Computed values

Formula & Space group & System & Functional & Remark & Largest spin moment on one atom [μB] & measured \\
\hline
CoCrS₂Br₂ & - & atomically thin sheet, +1% in-plane biaxial strain & PBEsol & - & 2.622 & - \\
Mn3O4 & I41/amd & - & HSEsol & not the ground state & 3.996 & ordered moment = 3.05 μB (hausmannite, for Mn, 29 K, octahedral B site) \\